Simulation summary

B at the Σ7 twist grain boundary on the (111) plane of fcc Cu, solute concentration at the boundary of 1 atom/1.16 nm² by r²SCAN (remark: not checked against measurements) → E(solute at its most stable site on either fracture surface) − E(solute on an interstitial site in bulk Cu) -0.34 eV